Crystal & Case & Theory & Remark & Harmonic vibrational frequency of the guest's highest mode with the glass atoms frozen [cm⁻¹] & Guest harm. vib. freq. (2nd highest, glass fixed) [cm⁻¹] & 3rd largest harmonic wavenumber of the guest species with the host immobilized [cm⁻¹] & 4th highest harmonic normal-mode frequency of the gas species with the glass network fixed [cm⁻¹] & 5th highest harmonic normal-mode frequency of the gas species with the glass network fixed [cm⁻¹] & 6th highest harmonic normal-mode frequency of the gas species with the glass network fixed [cm⁻¹] \\
\hline
low-density SiO$_2$ glass & one CO molecule, at one cell's lowest site, centred 3.02 Å from the nearest atom of the undisturbed glass, closest contact C to O 3.00 Å, at rest & r2SCAN+rVV10 & the glass is a bond-switching model & 2180 & 130 & 100 & 90 & 60 & 50 \\